{"compound": "4H-SiC", "space_group": "P63mc", "system": "Sc on Si's site next to a vacancy of Si, on the quasi-cubic site of Si and the quasi-cubic site of Si, net spin 1 μB at charge 0 and 2 μB at charge -1", "method": "HISS + one-dimensional multiphonon theory with HSE06 coupling", "remark": "the same atoms are lower as another defect; the spin is unsure; may be a broken-symmetry spin state; from an extrapolated curve; other routes probably dominate; such values missed their lab check badly, and real capture can be far faster", "direct multiphonon hole capture cross-section at 300 K, charge state -1 [cm²]": 3.1e-16}
{"compound": "alpha-Al2O3", "space_group": "R-3c", "system": "Ag on Al's site, net spin 1 μB at charge -1 and 0 μB at charge -2", "method": "HSE06 + one-dimensional multiphonon theory", "remark": "from an extrapolated curve; other routes probably dominate; such values missed their lab check badly, and real capture can be far faster", "direct multiphonon hole capture cross-section at 300 K, charge state -2 [cm²]": 2.3e-23, "direct multiphonon hole capture cross-section at 150 K, charge state -2 [cm²]": 3.5e-24, "direct multiphonon hole capture cross-section at 450 K, charge state -2 [cm²]": 2.2e-22, "direct multiphonon rate coefficient for hole capture at T = 300 K into the defect with initial charge q = -2 [cm³/s]": 1.9e-16, "activation energy of the hole capture cross section near 300 K for charge state -2 [eV]": 0.12}
{"compound": "wurtzite ZnO", "space_group": "P6_3mc, No. 186", "system": "Os_Zn, M_tot = 2 μ_B at q = +2, M_tot = 3 μ_B at q = +1, metastable state at q = +2", "method": "HISS + one-dimensional multiphonon theory with HSE06 coupling", "remark": "a lower electronic state was found; the spin is unsure; such values missed their lab check badly, and real capture can be far faster", "direct multiphonon hole capture cross-section at 300 K, charge state +1 [cm²]": 1.3e-23}